{"compound": "LiCoMnO4", "space_group": "Imma", "method": "r²SCAN", "shear modulus [GPa]": 81, "Young's modulus [GPa]": 208}
{"compound": "BaF5Sb", "space_group": "Pbcm", "method": "r2SCAN+rVV10", "shear modulus [GPa]": 19, "Young's modulus [GPa]": 48}
{"compound": "barium thulium cobalt oxide (BaTmCo4O7)", "space_group": "P1", "method": "r2SCAN+U+rVV10", "shear modulus [GPa]": 38, "Young's modulus [GPa]": 104}
{"compound": "intermetallic RhZn7", "space_group": "Fm-3m", "method": "r²SCAN", "shear modulus [GPa]": 45, "Young's modulus [GPa]": 121}
{"compound": "intermetallic Pt3Cd2", "space_group": "I4/mmm", "method": "r²SCAN", "shear modulus [GPa]": 56, "Young's modulus [GPa]": 152}
{"compound": "Sc3CrC3", "space_group": "Cmcm", "method": "GGA-PBEsol", "shear modulus [GPa]": 81, "Young's modulus [GPa]": 206}
{"compound": "barium arsenide (BaAs2)", "space_group": "Pc", "method": "r2SCAN+rVV10", "shear modulus [GPa]": 21, "Young's modulus [GPa]": 53}
{"compound": "BiMg2O6P", "space_group": "Cmcm", "method": "r²SCAN", "shear modulus [GPa]": 50, "Young's modulus [GPa]": 127}
{"compound": "intermetallic DyCu4Zn2", "space_group": "I4/mmm", "method": "r²SCAN", "shear modulus [GPa]": 43, "Young's modulus [GPa]": 114}
{"compound": "HfTa2N", "space_group": "P4/nmm", "method": "r²SCAN", "shear modulus [GPa]": 82, "Young's modulus [GPa]": 220}
{"compound": "lithium cobalt gallium oxide (Li3Co2GaO6)", "space_group": "C2/m", "method": "r2SCAN+U", "shear modulus [GPa]": 98, "Young's modulus [GPa]": 242}
{"compound": "iron gallium oxide (FeGaO3)", "space_group": "R-3", "method": "r2SCAN+U", "shear modulus [GPa]": 96.6, "Young's modulus [GPa]": 254}
{"compound": "cadmium cobalt oxide (CdCo2O4)", "space_group": "Fd-3m", "method": "r2SCAN+U", "shear modulus [GPa]": 62, "Young's modulus [GPa]": 170}
{"compound": "NaPrPb", "space_group": "Pnma", "method": "r²SCAN", "shear modulus [GPa]": 23, "Young's modulus [GPa]": 58}
{"compound": "CaGeO5Ti", "space_group": "C2/c", "method": "r²SCAN", "shear modulus [GPa]": 37, "Young's modulus [GPa]": 101}
{"compound": "Al3BC3", "space_group": "P63/mmc", "method": "r2SCAN+rVV10", "shear modulus [GPa]": 60, "Young's modulus [GPa]": 160, "measured": "Al3BC3 (phase not stated): shear modulus 64 GPa (ceramic), Young's modulus 163 GPa (ceramic)"}
{"compound": "ClNO3", "space_group": "P212121", "method": "r2SCAN+D4", "shear modulus [GPa]": 4, "Young's modulus [GPa]": 10}
{"compound": "Dy4MgS7", "space_group": "Cm", "method": "r²SCAN", "shear modulus [GPa]": 40, "Young's modulus [GPa]": 103}
{"compound": "MgPd6Tl", "space_group": "I4mm", "method": "r²SCAN", "shear modulus [GPa]": 41, "Young's modulus [GPa]": 113}
{"compound": "Cl3O6Sm3W", "space_group": "P63/m", "method": "r2SCAN+rVV10", "shear modulus [GPa]": 64, "Young's modulus [GPa]": 161}
{"compound": "intermetallic Ag3ZnIn", "space_group": "P-1", "method": "r²SCAN", "shear modulus [GPa]": 27, "Young's modulus [GPa]": 73}
{"compound": "bcc V", "method": "r2SCAN+rVV10", "shear modulus [GPa]": 31, "Young's modulus [GPa]": 88, "measured": "shear modulus 46.7 GPa (A2), Young's modulus 128 GPa (bcc)"}
{"compound": "tungsten nitride (W5N6)", "space_group": "P63/mcm", "method": "r²SCAN", "shear modulus [GPa]": 198, "Young's modulus [GPa]": 496}
{"compound": "As4GeSiZn2", "space_group": "I-4", "method": "r²SCAN", "shear modulus [GPa]": 46, "Young's modulus [GPa]": 114}